optB88-vdW gives Nb2AuC (space group R-3m) a density of states within about 0.2 eV of the Fermi level of 0.524 states/eV per atom and a mean Fermi velocity of 4.527 10⁵ m/s.
r²SCAN predicts that Al3AsSb2 (space group I-4m2) (-3.6% (001) biaxial strain, out-of-plane dimension fixed) has a mean distance to the nearest neighbour of 2.521 Å, a shortest distance from Sb to its first shell of neighbours of 2.589 Å and a longest distance from Sb to its first shell of neighbours of 2.591 Å.